DFT results

crystal, symmetry, theory, result
C7H12INO, "P-1, no. 2", r2SCAN+rVV10 shifted to the HSE06 gap, n∞ 1.73; high-frequency dielectric constant 3.01; RI at 589 nm 1.76; zero-frequency electronic birefringence Δn(0) 0.126; birefringence at a wavelength of 589 nm 0.143; Abbe value 37
Tl2RhF8, C2/m, r2SCAN, bare conduction-electron plasma energy Ep 1.87 eV; minimum unscreened plasma energy over polarizations 1.55 eV; interband absorption edge 0.38 eV; percentage of solar radiation absorbed by an opaque slab 81 %; T_vis of a 10 nm film 75 %; hyperbolic bandwidth 0.00 eV
AlPTe4, "P-42c, no. 112", r2SCAN+rVV10, 3p orbital population per Al atom (occupied states) 1.8; band center ε_3p − E_VBM of occupied Al states -5.20 eV; 3p orbital population per P atom (occupied states) 3.3; band center ε_3p − E_VBM of occupied P states -4.72 eV; 5s orbital population per Te atom (occupied states) 1.8; band center ε_5s − E_VBM of occupied Te states -10.61 eV
MnFe3As4, "Pm, no. 6", r2SCAN, modulus of rigidity 70.4 GPa; Young's modulus (Y) 161 GPa; Poisson's ratio ν 0.14; density 7.37 g/cm3; bulk modulus of elasticity 74.4 GPa; universal anisotropy index A^U 0.31
InTi4Te8, "R-3m, no. 166", r2SCAN+rVV10, volume magnetization μ0M 0.025 T; spin polarisation at the Fermi level 37 %
PdPtAu4, Amm2, r2SCAN, hyperbolic bandwidth 0.00 eV; mean imaginary part of the interband dielectric function from 800 to 2500 nm 26
Sr2AgSbO6, "P2_1/c, no. 14", r2SCAN, splitting of the top two valence bands 0.00 eV
Sr4SnO6, "R-3c, no. 167", r2SCAN shifted to the HSE06 gap, refractive index at 589 nm (E ⊥ c) 1.89; index of refraction for c-polarized light (589 nm) 1.91
Mg3Ni2Sn3, "Cmcm, no. 63", r2SCAN, volume-normalised absorption cross-section of a small spherical particle in water over 400–700 nm 14 μm²/μm³; volume-normalised absorption cross-section of a small spherical particle in water over 700–1350 nm 5.4 μm²/μm³
NaYTeS, "R3m, no. 160", r2SCAN+rVV10 shifted to the HSE06 gap, n∞ 2.47; high-frequency dielectric constant 6.09; RI at 589 nm 2.71; zero-frequency electronic birefringence Δn(0) 0.157; birefringence at a wavelength of 589 nm 0.285; direct optical absorption onset E_onset at 1 μm⁻¹ 2.92 eV
MgMnPt4Ga2, "C2/m, no. 12", r2SCAN, volume 14.9 Å³ per atom
Y3Ir2PtIn3, P-62m, r2SCAN, B0 117 GPa
C2H4N4O2S2, "P2_1/c, no. 14", r2SCAN+rVV10 shifted to the HSE06 gap, n∞ 1.80; high-frequency dielectric constant 3.25; RI at 589 nm 1.85; zero-frequency electronic birefringence Δn(0) 0.125; birefringence at a wavelength of 589 nm 0.119; Abbe value 23
Tl2CdCoF6, "R-3m, no. 166", r2SCAN+U shifted to the HSE06 gap, "direct optical absorption onset E_onset at 10 μm⁻¹ 5.30 eV; linear absorption coefficient (direct transitions, 589 nm) 0.00 per μm; η_max of an ideal 0.5 μm thick solar cell (direct transitions only) 0.0 %"
NbVFe4, F-43m, r2SCAN, spectral position of the reflectivity minimum 390 nm; dip reflectance 51 %
YPt2Ga2, "I4/mmm, no. 139", r2SCAN, plasma energy ħω_p 6.21 eV; square root of the mean-square Fermi velocity 7.46 ×10⁵ m/s; bulk resistivity × electron mean free path 9.97 ×10⁻¹⁶ Ω m²; minimum plasma frequency 5.23 eV; Drude plasma energy (maximum over directions) 6.64 eV; figure of merit ρλ along the optimal transport axis 8.43 ×10⁻¹⁶ Ω m²
Ba2Pd4AgSn3, P-4m2, r2SCAN, nearest-neighbour bond length d(Pd–Sn) 2.68 Å; nearest-neighbour bond length d(Pd–Ag) 2.76 Å; nearest-neighbour bond length d(Ba–Ag) 3.56 Å
Sr2PdAg3Ga4, "P-4m2, no. 115", r2SCAN, average Bader volume per Sr atom 19.4 Å3; average Bader volume per Pd atom 23.4 Å3; average Bader volume per Ag atom 24.1 Å3; average Bader volume per Ga atom 19.8 Å3
Sc2TiCo2, "Immm, no. 71", r2SCAN, volume 16.4 Å³ per atom
Nb3TeCl7, "P-3m1, no. 164", r2SCAN with spin–orbit coupling, spin splitting ΔEVB 0.00 meV; valence-band linear Rashba/Dresselhaus spin-splitting coefficient 0.00 eV Å; CB spin splitting 0.00 meV; CB spin-splitting coefficient α 0.00 eV Å
RbTl3U2Se6, "C2/m, no. 12", r2SCAN+rVV10, net spin moment 0.00 μB per atom
PtGaAl4, "I4_1/amd, no. 141", r2SCAN, density of states at the Fermi level with spin-orbit coupling 0.21 per eV per atom
LaY2SnN, "P4/mmm, no. 123", r2SCAN, spectral position of the reflectivity minimum 630 nm; dip reflectance 29 %
SrPdPt2O6, "Cmmm, no. 65", r2SCAN shifted to the HSE06 gap, "calculated offset of the absorption onset above the band gap 0.22 eV; direct optical absorption onset E_onset at 10 μm⁻¹ 2.61 eV; linear absorption coefficient (direct transitions, 589 nm) 2.0 per μm; η_max of an ideal 0.5 μm thick solar cell (direct transitions only) 24.0 %"